Computed values

crystal, system, functional, highest occupied one-electron energy level at an internuclear separation of 0.35 Å [eV], highest occupied one-electron energy level at an internuclear separation of 0.4 Å [eV], highest occupied one-electron energy level at an internuclear separation of 0.45 Å [eV], highest occupied one-electron energy level at an internuclear separation of 0.5 Å [eV], highest occupied one-electron energy level at an internuclear separation of 0.6 Å [eV], highest occupied one-electron energy level at an internuclear separation of 0.7 Å [eV]
free pair of neutral ruthenium and palladium atoms, lowest of the calculated electronic states, scalar-relativistic r2SCAN, -5.30, -4.87, -4.71, -4.52, -4.88, -4.02